Simulation summary

| formula | theory | remark | out-of-plane height of Ni above the monolayer's outer atomic plane in the +1 charge state [Å] | net Bader charge of Ni in the +1 charge state [e] | μ_spin, net, at charge 0 [μ_B] | nearest-neighbour Ni–S distance in charge state 0 [Å] | net Bader charge of Ni in the 0 charge state [e] | μ_spin, net, at charge -1 [μ_B] |
|---|---|---|---|---|---|---|---|---|
| Ni adatom on free-standing monolayer GaS | HSE | such sites, shapes and spins missed their lab check | 1.17 | 0.60 | 0.0 | 2.20 | 0.08 | 1 |